Calculated properties

crystal  symmetry  system  functional  remark  d(Si–Si) (most elongated Si–Si bond, tensile strain ε = 10%) [Å]  d(Si–Si) (most elongated Si–Si bond, tensile strain ε = 11.2%) [Å]  d(Si–Si) (most elongated Si–Si bond, tensile strain ε = 11.9%) [Å]  d(Si–Si) (most elongated Si–Si bond, tensile strain ε = 12.5%) [Å]  d(Si–Si) (most elongated Si–Si bond, tensile strain ε = 13.8%) [Å]  d(Si–Si) (most elongated Si–Si bond, tensile strain ε = 15%) [Å]
cobalt disilicide (CoSi₂)  Fm3̄m  fluorite-type structure, in tension along [211], other stresses relaxed  r²SCAN  past the first instability in r2SCAN  3.066  3.123  3.142  3.159  3.205  3.237